According to r²SCAN, 119Sn Mössbauer spectroscopy of hexagonal YSnO2N (P63cm) has an isomer shift at Sn nuclei (CaSnO3 or SnO2 standard) of 0.58 mm/s, an electric quadrupole splitting at the tin nucleus of -0.28 mm/s, a main component Vzz of the EFG tensor at Sn of 3.41 ×10²¹ V/m² and an EFG asymmetry parameter η at the Sn site of 0.15.
According to r²SCAN+rVV10, 119Sn Mössbauer spectroscopy of monoclinic C14H14N2O6Sn (C2/c) has an isomer shift at Sn nuclei (CaSnO3 or SnO2 standard) of 1.30 mm/s, an electric quadrupole splitting at the tin nucleus of 4.03 mm/s, a main component Vzz of the EFG tensor at Sn of -48.6 ×10²¹ V/m² and an EFG asymmetry parameter η at the Sn site of 0.08.
According to r²SCAN, the 119Sn Mössbauer spectrum of Ti4SnC3 (P63/mmc) has an isomer shift at Sn nuclei (CaSnO3 or SnO2 standard) of 2.03 mm/s, an electric quadrupole splitting at the tin nucleus of 2.36 mm/s, a main component Vzz of the EFG tensor at Sn of -28.5 ×10²¹ V/m² and an EFG asymmetry parameter η at the Sn site of 0.00.
According to r²SCAN, 119Sn Mössbauer spectroscopy of trigonal Mg3Zn8Sn (P3m1) has an isomer shift at Sn nuclei (CaSnO3 or SnO2 standard) of 2.63 mm/s, an electric quadrupole splitting at the tin nucleus of -0.05 mm/s, a main component Vzz of the EFG tensor at Sn of 0.65 ×10²¹ V/m² and an EFG asymmetry parameter η at the Sn site of 0.00.
According to r²SCAN+rVV10, the 119Sn Mössbauer spectrum of SnH2I2 (C2/m) has an isomer shift at Sn nuclei (CaSnO3 or SnO2 standard) of 3.56 mm/s, an electric quadrupole splitting at the tin nucleus of 0.84 mm/s, a main component Vzz of the EFG tensor at Sn of -9.82 ×10²¹ V/m² and an EFG asymmetry parameter η at the Sn site of 0.48.
According to r²SCAN, 119Sn Mössbauer spectroscopy of rhombohedral In8GaSn6 (R-3) has an isomer shift at Sn nuclei (CaSnO3 or SnO2 standard) of 2.74 mm/s, an electric quadrupole splitting at the tin nucleus of -0.22 mm/s, a main component Vzz of the EFG tensor at Sn of 2.55 ×10²¹ V/m² and an EFG asymmetry parameter η at the Sn site of 0.60.
According to r²SCAN, 119Sn Mössbauer spectroscopy of hexagonal HfTi4Sn (P6/mmm) has an isomer shift at Sn nuclei (CaSnO3 or SnO2 standard) of 1.38 mm/s, an electric quadrupole splitting at the tin nucleus of 0.62 mm/s, a main component Vzz of the EFG tensor at Sn of -7.54 ×10²¹ V/m² and an EFG asymmetry parameter η at the Sn site of 0.00.
According to r²SCAN+rVV10, 119Sn Mössbauer spectroscopy of monoclinic HgSnCl4 (C2/c) has an isomer shift at Sn nuclei (CaSnO3 or SnO2 standard) of 4.00 mm/s, an electric quadrupole splitting at the tin nucleus of 0.72 mm/s, a main component Vzz of the EFG tensor at Sn of -8.57 ×10²¹ V/m² and an EFG asymmetry parameter η at the Sn site of 0.33.
At the r²SCAN level, the 119Sn Mössbauer spectrum of Lu3SnC (Pm-3m) shows an isomer shift at Sn nuclei (CaSnO3 or SnO2 standard) of 1.57 mm/s and an electric quadrupole splitting at the tin nucleus of 0.00 mm/s.
At the r²SCAN level, 119Sn Mössbauer spectroscopy of hexagonal Sr2Au6Sn3 (P-62m) shows an isomer shift at Sn nuclei (CaSnO3 or SnO2 standard) of 1.81 mm/s, an electric quadrupole splitting at the tin nucleus of -0.25 mm/s, a main component Vzz of the EFG tensor at Sn of 2.64 ×10²¹ V/m² and an EFG asymmetry parameter η at the Sn site of 0.95.
At the r²SCAN level, 119Sn Mössbauer spectroscopy of tetragonal Ag2AlSnS4 (I-4) shows an isomer shift at Sn nuclei (CaSnO3 or SnO2 standard) of 2.94 mm/s, an electric quadrupole splitting at the tin nucleus of 0.21 mm/s, a main component Vzz of the EFG tensor at Sn of -2.52 ×10²¹ V/m² and an EFG asymmetry parameter η at the Sn site of 0.00.
According to r²SCAN, 119Sn Mössbauer spectroscopy of trigonal KSnMoF6 (P3) has an isomer shift at Sn nuclei (CaSnO3 or SnO2 standard) of 4.05 mm/s, an electric quadrupole splitting at the tin nucleus of 1.09 mm/s, a main component Vzz of the EFG tensor at Sn of -13.1 ×10²¹ V/m² and an EFG asymmetry parameter η at the Sn site of 0.00.
According to r²SCAN+rVV10, 119Sn Mössbauer spectroscopy of triclinic CsKSnTe2Se (P-1) has an isomer shift at Sn nuclei (CaSnO3 or SnO2 standard) of 1.70 mm/s, an electric quadrupole splitting at the tin nucleus of -1.09 mm/s, a main component Vzz of the EFG tensor at Sn of 11.9 ×10²¹ V/m² and an EFG asymmetry parameter η at the Sn site of 0.81.
At the r²SCAN level, 119Sn Mössbauer spectroscopy of trigonal BaYbZn2Sn2 (P-3m1) shows an isomer shift at Sn nuclei (CaSnO3 or SnO2 standard) of 1.81 mm/s, an electric quadrupole splitting at the tin nucleus of 0.41 mm/s, a main component Vzz of the EFG tensor at Sn of -4.94 ×10²¹ V/m² and an EFG asymmetry parameter η at the Sn site of 0.00.
According to r²SCAN+rVV10, 119Sn Mössbauer spectroscopy of orthorhombic BaCuSnSb (Cmcm) has an isomer shift at Sn nuclei (CaSnO3 or SnO2 standard) of 2.11 mm/s, an electric quadrupole splitting at the tin nucleus of 1.52 mm/s, a main component Vzz of the EFG tensor at Sn of -18.3 ×10²¹ V/m² and an EFG asymmetry parameter η at the Sn site of 0.00.
According to r²SCAN, 119Sn Mössbauer spectroscopy of orthorhombic BaGa2Sn (Pnma) has an isomer shift at Sn nuclei (CaSnO3 or SnO2 standard) of 2.20 mm/s, an electric quadrupole splitting at the tin nucleus of -0.93 mm/s, a main component Vzz of the EFG tensor at Sn of 10.5 ×10²¹ V/m² and an EFG asymmetry parameter η at the Sn site of 0.66.
According to r²SCAN+rVV10, 119Sn Mössbauer spectroscopy of orthorhombic K2BaSnSb2 (Pmc21) has an isomer shift at Sn nuclei (CaSnO3 or SnO2 standard) of 2.48 mm/s, an electric quadrupole splitting at the tin nucleus of 1.14 mm/s, a main component Vzz of the EFG tensor at Sn of -13.7 ×10²¹ V/m² and an EFG asymmetry parameter η at the Sn site of 0.26.
According to r²SCAN, the 119Sn Mössbauer spectrum of SnNb5Se8 (C2/m) has an isomer shift at Sn nuclei (CaSnO3 or SnO2 standard) of 3.62 mm/s, an electric quadrupole splitting at the tin nucleus of 2.23 mm/s, a main component Vzz of the EFG tensor at Sn of -26.6 ×10²¹ V/m² and an EFG asymmetry parameter η at the Sn site of 0.26.
At the r²SCAN+rVV10 level, 119Sn Mössbauer spectroscopy of tetragonal SnSe (I4mm) shows an isomer shift at Sn nuclei (CaSnO3 or SnO2 standard) of 3.67 mm/s, an electric quadrupole splitting at the tin nucleus of 0.09 mm/s, a main component Vzz of the EFG tensor at Sn of -1.12 ×10²¹ V/m² and an EFG asymmetry parameter η at the Sn site of 0.00.
At the r²SCAN+rVV10 level, the 119Sn Mössbauer spectrum of Li2SnSe3·7H2O (P-1) shows an isomer shift at Sn nuclei (CaSnO3 or SnO2 standard) of 1.57 mm/s, an electric quadrupole splitting at the tin nucleus of 1.15 mm/s, a main component Vzz of the EFG tensor at Sn of -12.9 ×10²¹ V/m² and an EFG asymmetry parameter η at the Sn site of 0.70.
At the r²SCAN level, 119Sn Mössbauer spectroscopy of cubic CuAgSn (F-43m) shows an isomer shift at Sn nuclei (CaSnO3 or SnO2 standard) of 2.05 mm/s and an electric quadrupole splitting at the tin nucleus of 0.00 mm/s.
According to r²SCAN, 119Sn Mössbauer spectroscopy of monoclinic La3Au4Sn2 (C2/m) has an isomer shift at Sn nuclei (CaSnO3 or SnO2 standard) of 1.82 mm/s, an electric quadrupole splitting at the tin nucleus of -0.58 mm/s, a main component Vzz of the EFG tensor at Sn of 6.81 ×10²¹ V/m² and an EFG asymmetry parameter η at the Sn site of 0.45.
According to r²SCAN, 119Sn Mössbauer spectroscopy of hexagonal Y6IrSn2 (P-62m) has an isomer shift at Sn nuclei (CaSnO3 or SnO2 standard) of 1.75 mm/s, an electric quadrupole splitting at the tin nucleus of -0.16 mm/s, a main component Vzz of the EFG tensor at Sn of 1.96 ×10²¹ V/m² and an EFG asymmetry parameter η at the Sn site of 0.00.
At the r²SCAN+rVV10 level, 119Sn Mössbauer spectroscopy of hexagonal InSnSb (P63mc) shows an isomer shift at Sn nuclei (CaSnO3 or SnO2 standard) of 2.62 mm/s, an electric quadrupole splitting at the tin nucleus of 0.09 mm/s, a main component Vzz of the EFG tensor at Sn of -1.04 ×10²¹ V/m² and an EFG asymmetry parameter η at the Sn site of 0.00.
According to r²SCAN, the 119Sn Mössbauer spectrum of Mg5Au3Sn (P63/mcm) has an isomer shift at Sn nuclei (CaSnO3 or SnO2 standard) of 2.55 mm/s.
At the r²SCAN level, the 119Sn Mössbauer spectrum of Sc2Zn16Sn (R3m) shows an isomer shift at Sn nuclei (CaSnO3 or SnO2 standard) of 2.01 mm/s, an electric quadrupole splitting at the tin nucleus of 1.51 mm/s, a main component Vzz of the EFG tensor at Sn of -18.2 ×10²¹ V/m² and an EFG asymmetry parameter η at the Sn site of 0.00.
According to r²SCAN+rVV10, 119Sn Mössbauer spectroscopy of monoclinic YCuSnSe3 (P21/m) has an isomer shift at Sn nuclei (CaSnO3 or SnO2 standard) of 3.96 mm/s, an electric quadrupole splitting at the tin nucleus of -0.27 mm/s, a main component Vzz of the EFG tensor at Sn of 2.84 ×10²¹ V/m² and an EFG asymmetry parameter η at the Sn site of 0.95.
According to r²SCAN+rVV10, the 119Sn Mössbauer spectrum of SnS (P4/nmm) has an isomer shift at Sn nuclei (CaSnO3 or SnO2 standard) of 3.43 mm/s, an electric quadrupole splitting at the tin nucleus of 1.62 mm/s, a main component Vzz of the EFG tensor at Sn of -19.6 ×10²¹ V/m² and an EFG asymmetry parameter η at the Sn site of 0.00.
At the r²SCAN level, 119Sn Mössbauer spectroscopy of orthorhombic BeSnAsP (I212121) shows an isomer shift at Sn nuclei (CaSnO3 or SnO2 standard) of 1.72 mm/s, an electric quadrupole splitting at the tin nucleus of 0.17 mm/s, a main component Vzz of the EFG tensor at Sn of -1.95 ×10²¹ V/m² and an EFG asymmetry parameter η at the Sn site of 0.48.
According to r²SCAN, the 119Sn Mössbauer spectrum of Th3SnN3 (C2/m) has an isomer shift at Sn nuclei (CaSnO3 or SnO2 standard) of 2.04 mm/s, an electric quadrupole splitting at the tin nucleus of 1.92 mm/s, a main component Vzz of the EFG tensor at Sn of -22.3 ×10²¹ V/m² and an EFG asymmetry parameter η at the Sn site of 0.48.
According to r²SCAN, 119Sn Mössbauer spectroscopy of orthorhombic Pd8GaSn2 (Immm) has an isomer shift at Sn nuclei (CaSnO3 or SnO2 standard) of 1.55 mm/s, an electric quadrupole splitting at the tin nucleus of 0.33 mm/s, a main component Vzz of the EFG tensor at Sn of -3.99 ×10²¹ V/m² and an EFG asymmetry parameter η at the Sn site of 0.20.
At the r²SCAN level, 119Sn Mössbauer spectroscopy of tetragonal ScInSn2 (P4/mmm) shows an isomer shift at Sn nuclei (CaSnO3 or SnO2 standard) of 2.43 mm/s, an electric quadrupole splitting at the tin nucleus of -1.33 mm/s, a main component Vzz of the EFG tensor at Sn of 15.8 ×10²¹ V/m² and an EFG asymmetry parameter η at the Sn site of 0.31.